- 3R-tungsten disulfide, sheet, 1-layer slab: PBE+D3(BJ) cleavage energy 0.55 J m⁻²
- antimony phosphate (P2_1/m), sheet, 1-layer slab: PBE+D3(BJ) cleavage energy 0.53 J m⁻²
- In2BiSbTe6 (Cm), sheet, thickness of 2 layers: PBE+D3(BJ) cleavage energy 0.44 J m⁻²
- Ga2TeSe (R3m), sheet, 2 layers: MACE-MPA-0+D3(BJ) (machine-learned potential) cleavage energy 0.37 J m⁻²
- carbon (R-3m), sheet, thickness of 2 layers: DFT-LDA cleavage energy 0.64 J m⁻²
- WMoO6 (Amm2), sheet, 2 layers: DFT-LDA cleavage energy 0.41 J m⁻²
- indium monosulfide (P6_3/mmc), sheet, 1-layer slab: PBE+D3(BJ) cleavage energy 0.29 J m⁻²
- Ga2SeS (P-3m1), sheet, 1 layer: DFT-LDA cleavage energy 0.14 J m⁻²